Calculated properties

Q: What does GGA-PBEsol give for the isolated Cu adatom on Pd(111) at an A step (square microfacet) (remark: the same calculation in r2SCAN+rVV10 missed its lab check on metal adatoms)?
A: The atomic adsorption energy at the ascending step edge, relative to the free atom (negative if bound) is -4.064 eV.